Computed values

AgCd(SO4)2 (C2/m, monoclinic) / r²SCAN / effective mass of electrons 4.30 m0
CaPt2Bi2 (P21/m, monoclinic) / r2SCAN+rVV10 / ⟨q_Bader⟩(Ca) 1.45 e / ⟨q_Bader⟩(Pt) -1.06 e / ⟨q_Bader⟩(Bi) 0.34 e
Pt2Cm5O12 (C2/m, monoclinic) / r²SCAN / D(EF) 0.46 per eV per atom
Ba2TeO5 (C2, monoclinic) / r2SCAN shifted to the HSE06 gap / refractive index nb at 589 nm 1.72 / refractive index at 589 nm for light polarized at 11° to a 1.77 / refractive index (589 nm, 22° from c) 1.79
Pt6CuGa (P4/mmm, tetragonal) / r²SCAN / ⟨q_Bader⟩(Pt) -0.26 e / ⟨q_Bader⟩(Cu) 0.50 e / ⟨q_Bader⟩(Ga) 1.04 e
HfInBi2 (R-3m, rhombohedral) / r2SCAN+rVV10 / reflectance at 450 nm 63 % / reflectance at 550 nm 63 % / reflectance at 633 nm 63 % / reflectance at 650 nm 63 %
Sr2PtScO6 (C2/m) / r²SCAN / mean Bader basin volume V_Bader of Sr 16.1 Å^3 / mean Bader basin volume V_Bader of Pt 11.2 Å^3 / mean Bader basin volume V_Bader of Sc 8.0 Å^3 / mean Bader basin volume V_Bader of O 12.7 Å^3
B2 MnNi (Pm-3m, cubic) / r²SCAN / plasma energy ħω_p 6.35 eV / √⟨v_F²⟩ 6.18 ×10⁵ m/s / resistivity–mean free path product (ρλ) 9.95 ×10⁻¹⁶ Ω m² / transport spin polarization 80 %
Ba2FeO4 (P21/c, monoclinic) / r2SCAN+U / C44 28.0 GPa / C55 30.8 GPa / C66 34.1 GPa / C15 -17.7 GPa / C25 -4.9 GPa / C35 0.0 GPa
NiF3 (P2/m, monoclinic) / r2SCAN+U+rVV10 / hole effective mass along the a axis 5.1 m0 / mh* (∥ b) 5.1 m0
Ti3Ni2Cu (Cmmm, orthorhombic) / r²SCAN / maximum spin moment within an atomic sphere 0.60 Bohr magnetons
AgSO4 (P-1, triclinic) / r²SCAN / Vzz(S) -0.45 ×10²¹ V/m² / η of the EFG at S 0.62 / magnitude of the S quadrupole coupling constant 0.750 MHz / highest nuclear quadrupole resonance frequency of sulfur 0.398 MHz
CHF2KO4S2 (P21/c, monoclinic) / r2SCAN+rVV10 / hole eff. mass (13° from c) 17 m0 / mh* (∥ b) 19 m0
LaAgAuIn (F-43m, cubic) / r²SCAN / bulk modulus B0 79 GPa
Ca2Ir (I4/mcm, tetragonal) / r²SCAN / C11 97.1 GPa / C12 41.9 GPa / C13 33.8 GPa / C33 92.4 GPa / C44 19.7 GPa / C66 41.7 GPa
La2MnPd4Ge3 (P-4m2, tetragonal) / r²SCAN / net magnetic moment μ 0.00 μB per atom